DFT results

Formula & System & Method & Average N–Si bond length (3 bonds of the defect N, 64-site supercell, single k-point) [Å] & Average B–Si bond length (3 bonds of the defect B, 64-site supercell, single k-point) [Å] \\
\hline
c-Si & B-N pair (B$_{\mathrm{Si}}$–N$_{\mathrm{Si}}$), charge 0, C3v symmetry & RPBE at r2SCAN's lattice & 1.861 & 2.032 \\